Computed values

Q: What does HSE06 ΔSCF on r²SCAN geometries give for a Pt substitutional on Ga in IGZO (InGaZnO4) (P2/m) (Ga and Zn ordered in rows, charge -1, atom: Zn with 5 O at 1.89 to 2.45 Å, 3.7 Å from the defect) (remark: such values missed their lab check, which had only other elements)?
A: The Zn 2p core-level binding energy shift from the defect-free crystal is -0.63 eV.